ThPb3 (Pm-3m, no. 221) by isotropic Eliashberg theory in PBEsol, with spin-orbit coupling -> superconducting temperature by isotropic Eliashberg theory, with spin-orbit coupling 2.9 K
LaBi3 (Pm-3m) by isotropic Eliashberg theory in PBEsol, with spin-orbit coupling -> superconducting temperature by isotropic Eliashberg theory, with spin-orbit coupling 4.9 K
AuPbBi (F-43m, no. 216) by isotropic Eliashberg theory in PBEsol, with spin-orbit coupling -> superconducting temperature by isotropic Eliashberg theory, with spin-orbit coupling 1.1 K
BaPb (Cmcm, no. 63) by isotropic Eliashberg theory in PBEsol, with spin-orbit coupling -> superconducting temperature by isotropic Eliashberg theory, with spin-orbit coupling 0.0 K
Li2AgPb (F-43m, no. 216) by isotropic Eliashberg theory in PBEsol, with spin-orbit coupling -> superconducting temperature by isotropic Eliashberg theory, with spin-orbit coupling 0.4 K